Simulation summary

- RbLi3S2 (space group C2/m): r2SCAN meta-GGA hole mass (harmonic mean over directions) 1.605 m_e
- r-BN (space group R3m), +1.5% shear strain between [1-100] and [11-20]: SCAN (remark: doubtful) hole mass (harmonic mean over directions) 0.924 m_e
- Cd2Pb3S3Se2 (space group Imm2), on the lattice of Cd2Hg3S3Se2: DFT (PBEsol) hole mass (harmonic mean over directions) 1.241 m_e
- LiZrRhPb intermetallic (space group F-43m): LDA (VWN) (remark: doubtful) hole mass (harmonic mean over directions) 0.910 m_e